With DFT (r2SCAN), we obtain for MgCd₄Te₅ (R3m, rhombohedral) a volume of 35 Å³/atom.